Simulation summary

formula & system & theory & remark & result \\
\hline
freestanding (101)-oriented Hf$_{0.5}$Zr$_{0.5}$O$_2$ thin film 8 cation layers thick, cut from the ferroelectric orthorhombic Pca2_1 phase & P ∥ c, alternating Hf/Zr planes, 3 HCl(ads)/37 Å² on each face & PBEsol on r²SCAN+rVV10 geometries & not checked against measurements; includes the effect of the field from its faces' net charge; the bare film is only metastable; it may have no barrier to the lower form; only metastable & ΔE$_{ads}$ per HCl vs. the bare slab (exothermic if negative) -1.389 eV \\
freestanding (010)-oriented ZrO$_2$ thin film 6 cation layers thick, cut from the ferroelectric orthorhombic Pca2_1 phase & c-axis polarization, substitution of 2 Cl for one O on both sides of the slab (1 per side, cell area 27 Å²) & one-shot HSE06 on r²SCAN+rVV10 orbitals and geometries & not checked against measurements; the bare film is only metastable & formation energy of the Cl-substituted slab from the clean slab and HCl with loss of H$_2$O, per O replaced by 2 Cl (negative if favourable) -1.375 eV; ΔIP vs. bare film (bulk VBM reference, mean of both surfaces) 1.26 eV \\